Simulation summary

C10H8N2O2S (space group P-1); r2SCAN+rVV10; electron effective mass m*: 8.00 m₀
Sn7GeO16 (space group Immm); r2SCAN meta-GGA; electron effective mass m*: 0.23 m₀
C15H12N4O (space group P-1); r2SCAN+rVV10; electron effective mass m*: 13.00 m₀
Na3Rh3TiS8 (space group R-3m); r2SCAN meta-GGA; electron effective mass m*: 0.66 m₀
wakefieldite-(Nd) (NdO4V); r2SCAN meta-GGA; electron effective mass m*: 1.10 m₀
BiCaO3 (space group C2/m); r2SCAN meta-GGA; electron effective mass m*: 0.45 m₀
AsAuNa2 (space group Cmcm); r2SCAN meta-GGA; electron effective mass m*: 0.19 m₀
Cl8Li2Th (space group C2/m); r2SCAN+rVV10; electron effective mass m*: 3.00 m₀